DFT (PBEsol) run on SrTiO3 (perovskite) with vacancy concentrations of 1/4 V_Sr and 1/4 V_O per formula unit, most favorable arrangement found, no external stress (remark: not checked against measurements) finished: energy relative to 0.75 perovskite SrTiO3 + 0.25 rutile TiO2 = 456.5 meV per formula unit